## Lu2Sn in P63/mmc
SG4 results
volume: 24.9 Å3/atom